Sr2V(PO4)3 [C2/c] / r²SCAN / valence-band separation E<sub>v1</sub> − E<sub>v2</sub> 0.00 eV
TlBa<sub>2</sub>AcO<sub>5</sub> [No. 36] / r²SCAN / valence-band separation E<sub>v1</sub> − E<sub>v2</sub> 0.00 eV
MgSO<sub>4</sub> (magnesium sulfate) [No. 31] / r²SCAN / valence-band separation E<sub>v1</sub> − E<sub>v2</sub> 0.21 eV
K<sub>2</sub>Cu<sub>2</sub>SeS [No. 38] / r2SCAN+rVV10 / valence-band separation E<sub>v1</sub> − E<sub>v2</sub> 0.16 eV
PtBrCl<sub>3</sub> [No. 9] / r2SCAN+rVV10 / valence-band separation E<sub>v1</sub> − E<sub>v2</sub> 0.02 eV
KHg<sub>2</sub>InF<sub>8</sub> [No. 2] / r²SCAN / valence-band separation E<sub>v1</sub> − E<sub>v2</sub> 0.01 eV
Mg2GeI6 [P-31m] / r2SCAN+rVV10 / valence-band separation E<sub>v1</sub> − E<sub>v2</sub> 0.79 eV
KZnB3O6 [P-1] / r²SCAN / valence-band separation E<sub>v1</sub> − E<sub>v2</sub> 0.01 eV
La<sub>2</sub>AuScTe<sub>5</sub> [No. 36] / r2SCAN+rVV10 / valence-band separation E<sub>v1</sub> − E<sub>v2</sub> 0.48 eV
wurtzite-derived Zn<sub>2</sub>PN<sub>3</sub> / r²SCAN / valence-band separation E<sub>v1</sub> − E<sub>v2</sub> 0.61 eV
RuW<sub>2</sub>Se<sub>4</sub> [No. 2] / r²SCAN / valence-band separation E<sub>v1</sub> − E<sub>v2</sub> 0.18 eV
Bi<sub>2</sub>CdPtO<sub>6</sub> [No. 146] / r²SCAN / valence-band separation E<sub>v1</sub> − E<sub>v2</sub> 0.45 eV